DFT results

[r²SCAN with spin–orbit coupling] rubidium gallium chloride (RbGaCl4) (Pnma), electrons: Seebeck coefficient at 600 K and a carrier concentration of 1e+18 cm⁻³ = -533 uV/K, Seebeck coefficient at 600 K and a carrier concentration of 1e+19 cm⁻³ = -337 uV/K, Seebeck coefficient at 600 K and a carrier concentration of 1e+20 cm⁻³ = -164 uV/K, Seebeck coefficient at 600 K and a carrier concentration of 1e+21 cm⁻³ = -61 uV/K